1. Ca2ScNbO6 (Fm-3m): SevenNet-0 (machine-learned potential) E_form -3.00 eV atom⁻¹
2. HfPd2Cu (I4/mmm): BEEF-vdW E_form -0.61 eV atom⁻¹
3. stannite Ag2ZnGeS4: PET-OMAD-S (machine-learned potential) E_form -0.37 eV atom⁻¹ [observed: Ag2ZnGeS4 (phase not stated): formation enthalpy = -0.582 eV/atom (298.15 K, from equilibrium with GeS, GeS2 and ZnS, extrapolated from about 500 K, EMF of galvanic cells)]
4. Na2IrBr6 (Fm-3m): HSE06 hybrid DFT (remark: doubtful: it includes the strain energy of another functional's geometry) E_form -0.87 eV atom⁻¹